Calculated properties

* HgZn5S6 (Pm, No. 6): DFT-LDA ΔEf -0.7 eV per atom
* δ2-molybdenum mononitride, -0.75% (11-20) biaxial strain: DFT (PBE) out-of-plane strain normal to (11-20) 0.582 %
* Pt6GeSi2 (P31m, No. 157): DFT (PBEsol) (remark: doubtful: the cell's symmetry or starting geometry may have kept it from a lower structure) electronic DOS in a window of about ±0.2 eV centered on the Fermi energy 0.183 states/eV per atom
* NbSn2S6 (P-3m1): DFT-LDA cell volume per atom 20 Å³/atom
* CdCu3S2Se2 (P3m1, No. 156): PET-OMAD-S (machine-learned potential) bulk elastic modulus 73 GPa
* germanium(IV) selenide (Ibam, No. 72): DFT-LDA hole effective mass (harmonic mean over directions) 1.442 m₀
* HfPtSe10, atomically thin sheet: DFT (PBE) (remark: doubtful) workfunction 5.3 eV
* Zn4InScO7 (P63/mmc, No. 194): DFT-LDA me* 0.20 m₀
* ordered Sn1.5Ge0.5SiN4 (Pm, No. 6): PET-OMAD-S (machine-learned potential) lowest zone-center optical phonon frequency (negative if imaginary) -59.61 cm-1
* In2Ga3BSb6 (P3m1, No. 156): DFT-LDA cell volume per atom 28 Å³/atom
* Ge2SiP3, atomically thin sheet, biaxial strain ε∥ = +1.5%: DFT (PBE) average nearest-neighbour interatomic distance 2.343 angstrom, vertical height h between the lowest and highest atoms 4.851 angstrom, shortest Ge nearest-neighbour distance 2.373 angstrom, longest Ge bond length in the first coordination shell 2.470 angstrom
* TaNbN2 (P-6): DFT (PBE) (remark: doubtful: it includes the strain energy of another functional's geometry) ΔEf -1.2 eV per atom
* Ni9Ga3C (P4/mmm, No. 123), -0.75% (001) biaxial strain: DFT (PBE) out-of-plane strain normal to (001) 0.991 %
* Ge5Si11 (Pm), +1% biaxial strain in the (001) plane, other dimensions held: PBE0@PBE theoretical lowest direct band-gap energy E_dir 1.777 eV
* rock-salt TiN (Fm-3m), at 6 GPa: MEAM (force field) (remark: without LO-TO splitting) highest phonon wavenumber at q = 0 (without LO–TO splitting) 485 cm-1
* BaCaF4 (P4/mmm), +3% biaxial strain in the (001) plane, other dimensions held: HSE06@PBE theoretical lowest direct band-gap energy E_dir 8.415 eV
* NaLaZr2O6 (I-42m, No. 121): SevenNet-0 (machine-learned potential) cell volume per atom 14 Å³/atom
* TiMn2B6 (R-3m, No. 166): DFT (PBE) ΔEf -0.5 eV per atom
* SnGe2 (C2/m, No. 12), +1% (001) biaxial strain: MACE-MPA-0 (machine-learned potential) E_strained − E_unstrained 1.287 meV per atom, average in-plane stress (tensile positive) 0.751 GPa
* YScInN3 (I4mm, No. 107): PBEsol0 theoretical lowest direct band-gap energy E_dir 2.424 eV
* InAlS3 (R3c, No. 161): MACE-MPA-0 (machine-learned potential) bulk elastic modulus 81 GPa
* ordered Hf0.25Ti0.75Si2 (C222, No. 21): PET-MAD-S 1.6 (machine-learned potential) (remark: without LO-TO splitting) highest phonon wavenumber at q = 0 (without LO–TO splitting) 406 cm-1
* argentic oxide (P42/mmc, No. 131), -0.8% (001) biaxial strain: DFT (PBEsol) unit-cell parameter a 3.201 angstrom, c-axis lattice parameter 5.524 angstrom, density ρ 7.269 g/cm^3, average nearest-neighbour interatomic distance 2.114 angstrom, shortest O nearest-neighbour distance 2.114 angstrom, longest O bond length in the first coordination shell 2.114 angstrom [experiment: unstrained AgO (P21/c): density = 7.5 g/cm³ (298 K)]
* ScNbCl8 (P2): SevenNet-l3i5+D3(BJ) (machine-learned potential) bulk elastic modulus 11 GPa
* Co3Pd (P-6m2, No. 187): SevenNet-0 (machine-learned potential) C44 43.20 GPa, Poisson's ratio (Voigt–Reuss–Hill average) 0.349, speed of sound (longitudinal, polycrystalline) 5.152 km s⁻¹, polycrystalline transverse sound velocity 2.484 km s⁻¹, Debye temperature (elastic) 359.9 K
* LuAgS2 (I41/amd), -1.6% biaxial strain in the (100) plane: r2SCAN meta-GGA theoretical E_gap 1.3 eV
* ordered Sb2Se0.5Te2.5 (C2/m, No. 12): DFT-LDA unit-cell parameter a 19.71 angstrom, b lattice parameter 4.211 angstrom, c-axis lattice parameter 7.287 angstrom, density ρ 6.660 g/cm^3, average nearest-neighbour interatomic distance 2.991 angstrom, angle β between the conventional lattice vectors a and c 97.06 deg
* Li3LaPSb (P3m1, No. 156): GW (G₀W₀@PBE) theoretical lowest direct band-gap energy E_dir 1.384 eV
* W2TaReS8 (P-6m2), +2% uniaxial strain along [11-20]: optB88-vdW net magnetization 0.0 μB per atom
* Ru6AgNi (P-6m2, No. 187): LDA (VWN) theoretical E_gap 0.0 eV
* elemental lithium (Im-3m, No. 229), b.c.c. input cell: DFT (PBEsol) bulk elastic modulus 14 GPa [experiment: bulk modulus = 11.8 GPa (298 K, isothermal)]
* AuCuAl4 (Cccm, No. 66), uniaxial [100] strain of -2.4%: DFT (PBE) electronic DOS in a window of about ±0.4 eV centered on the Fermi energy 0.341 states/eV per atom, E_strained − E_unstrained 3.556 meV per atom, uniaxial stress (+ tensile, − compressive) -3.806 GPa